Simulation summary

## the reaction N2O* → NO* + N* on Rh(111) precovered with 2.5 Me-amd per nm², 1.57 nm² cell, Me-amd: N,N'-dimethylacetamidinate
RPBE//rev-vdW-DF2 results
remark: not checked against measurements
ΔE_rxn (species adsorbed separately): -1.71 eV

## GaN, Cd–Mn defect pair (CdGa–MnGa), charge 0, spin 3/2, about Cs symmetry, nucleus: Mn with 4 N at 1.79 to 1.94 Å, part of the defect and with the most spin
PBEsol on HSE06 geometries results
remark: transition-metal guests' couplings missed their lab check; the orbital term is left out, and may be large
A_iso(⁵⁵Mn): -81.8 MHz
⁵⁵Mn dipolar HFC constant (A∥ − A_iso)/2: -41.5 MHz